When GeO8Pb2Si (Cmm2, no. 35) ((010) plane strained biaxially by +1%) is calculated with PBEsol, the longest distance from Ge to its first shell of neighbours is 2.007 Å and the strain normal to the (010) plane is -0.389 %.
When GeNi2Si (Pmn2_1, no. 31) (under uniaxial strain of -1.2% in the [001] direction) is calculated with PBE, the longest distance from Ge to its first shell of neighbours is 2.781 Å and the mean transverse strain is 0.368 %.
We ran PBEsol on MnP-type GePt ((001) plane strained biaxially by -1.2%) and found that its longest distance from Ge to its first shell of neighbours is 2.651 Å and its strain normal to the (001) plane is 1.398 %.
We ran PBEsol on GeO6Te2 (P2_1/c, no. 14) (under uniaxial strain of +3% in the [001] direction) and found that its longest distance from Ge to its first shell of neighbours is 1.907 Å and its mean transverse strain is -0.963 %.
We ran PBEsol on B12C2Ge (Cm, no. 8) (under uniaxial strain of -1.2% in the [001] direction) and found that its longest distance from Ge to its first shell of neighbours is 2.107 Å and its mean transverse strain is 0.291 %.
We ran PBE on Ti2SiGe (Pmmm) and found that its longest distance from Ge to its first shell of neighbours is 2.926 Å.
We ran PBE on Ge3N8Si3 (Imm2, no. 44) (under uniaxial strain of -1.5% in the [100] direction) and found that its longest distance from Ge to its first shell of neighbours is 2.022 Å and its mean transverse strain is 0.255 %.
We ran PBE on SnGeHf2O8 (Cmm2) and found that its longest distance from Ge to its first shell of neighbours is 1.953 Å.
We ran PBEsol on GeSi (Imm2, no. 44) (under uniaxial strain of +0.8% in the [100] direction) and found that its longest distance from Ge to its first shell of neighbours is 2.443 Å and its mean transverse strain is -0.164 %.
We ran r2SCAN on Ge2Mo (Pnma, no. 62) and found that its longest distance from Ge to its first shell of neighbours is 3.095 Å.
When GePt3Si (Cmcm, no. 63) ((001) plane strained biaxially by -2%) is calculated with r2SCAN, the longest distance from Ge to its first shell of neighbours is 2.603 Å and the strain normal to the (001) plane is 2.522 %.
We ran PBEsol on GeO8Si3 (Immm, no. 71) ((001) plane strained biaxially by +0.75%) and found that its longest distance from Ge to its first shell of neighbours is 1.880 Å and its strain normal to the (001) plane is -0.222 %.
When Ge2Ni3PdSi2 (Pm, no. 6) ((001) plane strained biaxially by -1%) is calculated with PBE, the longest distance from Ge to its first shell of neighbours is 2.748 Å and the strain normal to the (001) plane is 1.264 %.
When Ca2CdGe (Fmmm) (+1% uniaxial strain along [001]) is calculated with PBE, the longest distance from Ge to its first shell of neighbours is 3.304 Å and the mean transverse strain is -0.207 %.
When GeHfO4 (Cmmm, no. 65) is calculated with PBE, the longest distance from Ge to its first shell of neighbours is 1.974 Å.
We ran PBEsol on perovskite GeMgO3 (under uniaxial strain of -1.5% in the [001] direction) and found that its longest distance from Ge to its first shell of neighbours is 1.938 Å and its mean transverse strain is 0.369 %.